{"formula": "Y2FeC2(010) slab", "sg": "C2/m", "case": "10.0 Å film", "xc": "HSE06", "work function [eV]": 3.5}
{"formula": "MgSc2RuC", "sg": "P4/mmm", "case": "neutral magnesium monovacancy, 30-atom cell", "xc": "PBEsol", "density of states within about 0.4 eV of the Fermi level [states/eV per atom]": 0.449}
{"formula": "magnesium dicarbide (MgC2)", "sg": "P4_2/mnm", "case": "molybdenum substitutional on magnesium, 1 in 16", "xc": "r2SCAN", "net spin moment of the cell [μB]": 2}
{"formula": "cobalt(II) tellurite (CoTeO3)", "sg": "Pnma", "case": "(001)-oriented surface, 7.9 Å film", "xc": "r2SCAN", "remark": "not the ground state", "electron affinity [eV]": 3.9}